Computed values

compound  space group  system  method  remark  result
Li3SrNb4O12  Im-3  S substituting for O, 1 in 24  r2SCAN  -  N(E) within ~0.4 eV of E_F 0.165 states/eV per atom
hexagonal barium nickel oxide BaNiO3  #186  Re_Ni, 1-in-6 replacement  RS-DDH  doubtful: the run may have ended in a false, metastable or unconverged electronic or spin state  calculated largest gap near E_F 1.290 eV; calculated occupied-unoccupied gap 0.000 eV
monoclinic B5P2AsSb2  #5  Bi_Sb, 1-in-8 replacement  r2SCAN  -  cell parameter a 10.88 angstrom; unit-cell edge length b 4.877 angstrom; lattice constant c 7.690 angstrom; average nearest-neighbor distance at the 4-coordinate dopant site 2.317 angstrom; lattice volume change on a per-atom basis 0.624 %
orthorhombic ordered FeGa0.25Al0.75  #47  Os_Fe (next to 8 Al), 1-in-16 replacement  optB88-vdW  doubtful: it includes the strain energy of another functional's geometry  substitutional energy 0.0 eV
Pb5HgTe6  C2/m  (010) surface, 13.5 Å film  r2SCAN  -  mean NN distance 2.976 angstrom; film thickness measured between the outermost atomic centers 12.11 angstrom; minimum interatomic distance 2.673 angstrom
Rb2OsF2Cl4  C2/m  neutral F interstitial, 36-atom cell  HLE16  -  cell spin magnetic moment 8.987 μ_B; maximum atom-resolved spin moment 1.787 μ_B
RuPt12Pd3  P4/mmm  Cu substituting for Pt (site 3 of 5), 1 in 24  AM05  doubtful: it includes the strain energy of another functional's geometry  substitutional energy -0.2 eV
monoclinic WO3  #14  Ge_W (site 2 of 2), 1-in-8 replacement  PBEsol  doubtful: the cell isn't fully relaxed  cell spin magnetic moment 1.333 μ_B; maximum atom-resolved spin moment 0.142 μ_B
tetragonal MgTi2Rh3 intermetallic  #123  Pd_Rh (next to 4 Mg, 6 Rh and 4 Ti), 1-in-12 replacement  PBEsol  -  N(E) within ~0.4 eV of E_F 0.828 states/eV per atom
chromium palladium phosphide CrPdP  -  film, in (10-10) orientation,, approximately 11 Å thick, with W on the outermost Cr sites  r2SCAN  -  WF 4.6 eV
monoclinic strontium manganese zirconium nitride SrMnZrN3(001)  #11  14.6-Å-thick slab  PBEsol  -  net magnetization 0.2 μB per atom
Ta3NbP8  P1  -  PBEsol  -  V/N 16 Å³/atom
tetragonal Sc3Pd2 intermetallic  #127  (100) face, 7.3-Å-thick slab  LDA  -  WF 3.8 eV
orthorhombic iron silicide FeSi2  #64  Li_Fe (site 1 of 2), 1-in-8 replacement  LDA  doubtful  cell spin magnetic moment 0.494 μ_B; maximum atom-resolved spin moment 0.091 μ_B
tetragonal IrCu2Al9 intermetallic  #123  neutral Va_Ir, 48 atoms per supercell, pure elements as reference  r2SCAN  -  E_form 2.8 eV
Ca3LaZn8  P3  -  TM  -  N(E) within ~0.4 eV of E_F 0.503 states/eV per atom
rhombohedral strontium mercury oxide SrHgO2  #166  neutral Va_Sr, 28 atoms per supercell, pure elements as reference  PBEsol+D3(BJ)  doubtful: it includes the strain energy of another functional's geometry  E_form 10.5 eV
Sn2SiGe2  C2/m  -  PET-OMAD-S (machine-learned potential)  -  bulk modulus 64 GPa
orthorhombic FeCoNi3 intermetallic  #63  (001) face, 5.2-Å-thick slab  HSE06  doubtful: the cells may be in different spin or electronic states, so their differences needn't come from the stated change  net magnetization 1.5 μB per atom
tetragonal MnCu3Al4 intermetallic  #123  neutral Va_Cu (8-fold site), 32 atoms/cell  TM  -  N(E) within ~0.4 eV of E_F 0.324 states/eV per atom; spin polarization near E_F -12.84 %; cell spin magnetic moment 10.81 μ_B; maximum atom-resolved spin moment 2.678 μ_B
monoclinic lithium aluminum gallium oxide Li3AlGa2O6(010)  #8  4.6-Å-thick slab  HSE12  -  ionization energy 7.5 eV
Zn3SSeTe  Imm2  (100) surface, 6.0 Å film  HSEsol  -  calculated smallest valence-to-conduction band gap at the same k-point 2.360 eV
tetragonal MgPd4In3 intermetallic  #139  Zn_Mg, 1-in-4 replacement  r2SCAN  -  N(E) within ~0.4 eV of E_F 0.326 states/eV per atom
monoclinic Ba2SnPbOs2O12  #5  -  r2SCAN  -  D_calc 6.613 g/cm³; mean NN distance 2.011 angstrom; cell parameter a 12.23 angstrom; unit-cell edge length b 9.798 angstrom; lattice constant c 5.425 angstrom; lattice parameter β (conventional cell) 115.0 °
monoclinic barium niobium oxide BaNb2O6  #12  -  MACE-MPA-0 (machine-learned potential)  without LO-TO splitting  highest optical phonon frequency at Γ 796 cm^-1
CaOF  C2/m  N substituting for O, 1 in 8  r2SCAN  -  cell spin magnetic moment 1 μ_B; maximum atom-resolved spin moment 0.393 μ_B
trigonal In5AlP5Sb  #156  neutral Va_Al, 48 atoms/cell  PBEsol  doubtful: the moment doesn't fit the electron count, so bands are partly filled on this k-mesh  cell spin magnetic moment 1.254 μ_B; maximum atom-resolved spin moment 0.278 μ_B
hexagonal scandium copper zinc silicide Sc3CuZn3Si2  #189  -  PET-OMat-S (machine-learned potential)  -  V/N 17 Å³/atom
In9Ga2Sn  Pmmm  neutral Ga vacancy, 24-atom cell, from the pure elements  r2SCAN  -  E_form -0.2 eV
Cs2Y2S3Te  P3m1  neutral Cs interstitial, 32-atom cell  LDA  -  calculated largest gap near E_F 0.983 eV; calculated occupied-unoccupied gap 0.000 eV
BaIrSbO6  P312  (11-20) surface, 10.6 Å film  BLYP  -  electron affinity χ 4.8 eV
orthorhombic ordered Sr0.75Ca0.25FeO3  #38  Ba_Sr (site 3 of 3), 1-in-6 replacement  OFR2  -  N(E) within ~0.4 eV of E_F 0.246 states/eV per atom; spin polarization near E_F -32.37 %; cell spin magnetic moment 27.34 μ_B; maximum atom-resolved spin moment 2.780 μ_B